Relaxed structures from a DFT study of the gas-phase protolysis Ru(NH2)2Cl2 + NH3 → Ru(NH2)3Cl + HCl

They can include metastable forms and fragments. Learned potentials proposed many of the starting structures.

A free molecule (2 Cl, 4 H, 2 N and 1 Ru atoms, singlet), relaxed in ωB97X-D3(BJ):
9
pbc="F F F"
Ru 0.169 0.544 -0.134
Cl 0.507 2.602 -0.883
Cl -1.668 -0.079 -1.28
N 1.079 -0.857 -0.857
H 1.99 -1.166 -0.537
H 0.612 -1.497 -1.488
N -0.726 0.269 1.427
H -1.682 -0.066 1.415
H -0.282 0.25 2.338

A free molecule (2 Cl, 4 H, 2 N and 1 Ru atoms, triplet), relaxed in ωB97X-D3(BJ):
9
pbc="F F F"
Ru -0.661 0.117 0.075
Cl -0.703 1.759 1.633
Cl -1.584 -1.356 -1.375
N 0.142 -1.145 1.146
H 0.725 -0.853 1.922
H 0.387 -2.051 0.761
N 0.271 1.073 -1.192
H 0.537 0.629 -2.064
H 0.886 1.826 -0.906

A free molecule (1 Cl, 6 H, 3 N and 1 Ru atoms, singlet), relaxed in ωB97X-D3(BJ):
11
pbc="F F F"
Ru 0.173 0.009 -0.057
Cl -1.974 -0.103 0.649
N 0.059 -1.69 -0.776
H -0.796 -2.226 -0.718
H 0.815 -2.165 -1.252
N 0.767 0.239 1.678
H 1.736 0.353 1.944
H 0.118 0.263 2.453
N -0.212 1.482 -1.103
H 0.46 1.968 -1.681
H -1.145 1.871 -1.137
